{"compound": "zinc-blende indium monophosphide", "space_group": "#216", "system": "interstitial P, charge +2, spin 1/2, about C3v symmetry, nucleus: P with 4 In at 2.56 to 2.57 Å, 3.19 Å from the atom with the most spin", "method": "HSE06", "remark": "this charge is never the stable one; the isotropic part lacks core polarization", "eigenvalue of A(³¹P) closest to zero [MHz]": 71.5, "³¹P hyperfine parameter Ayy (principal value of intermediate magnitude) [MHz]": 71.5, "strongest principal phosphorus-31 hyperfine coupling [MHz]": 81.6}
{"compound": "zinc-blende gallium monophosphide", "space_group": "#216", "system": "interstitial P, charge 0, spin 1/2, about Cs symmetry, nucleus: P with 4 Ga at 2.36 to 2.39 Å, 3.12 Å from the atom with the most spin, mean of 2 alike", "method": "HSE06", "remark": "the isotropic part lacks core polarization", "eigenvalue of A(³¹P) closest to zero [MHz]": 103, "³¹P hyperfine parameter Ayy (principal value of intermediate magnitude) [MHz]": 104, "strongest principal phosphorus-31 hyperfine coupling [MHz]": 124}
{"compound": "beta-trisilicon tetranitride", "system": "substitutional O on the N site paired with substitutional P on the Si site, charge +1, spin 1/2, on the N site with 3 Si at a mean 1.73 Å, about Cs symmetry, nucleus: P with 3 N at 1.65 to 1.66 Å, part of the defect and with the most spin", "method": "HSE06", "remark": "this charge is never the stable one; the isotropic part lacks core polarization", "eigenvalue of A(³¹P) closest to zero [MHz]": 1864, "³¹P hyperfine parameter Ayy (principal value of intermediate magnitude) [MHz]": 1869, "strongest principal phosphorus-31 hyperfine coupling [MHz]": 2398}
{"compound": "zinc-blende Si0.5Ge0.5", "space_group": "#216", "system": "substitutional P on the Si site paired with a vacancy on the Si sublattice, an ordered alloy, charge 0, spin 1/2, about C1 symmetry, nucleus: P with 4 Ge at 2.38 to 2.44 Å, part of the defect, 4.58 Å from the atom with the most spin", "method": "HSE06", "remark": "the ground state is unsure; the isotropic part lacks core polarization", "eigenvalue of A(³¹P) closest to zero [MHz]": 3.35, "³¹P hyperfine parameter Ayy (principal value of intermediate magnitude) [MHz]": 4.83, "strongest principal phosphorus-31 hyperfine coupling [MHz]": 6.73}